DFT results

* reaction H2* + I* → HI* + H* on Al/Cu-terminated η2-CuAl(001) (axes b < c < a): rev-vdW-DF2 stretched H–H distance of the dissociating bond in the transition state 2.99 Å, dTS(H-I), forming bond 1.64 Å, ν‡ (magnitude of the imaginary frequency, fixed slab) 130 1/cm, q_ads(TS), net Bader charge -0.73 e, ΔZPE‡ (forward) 0.01 eV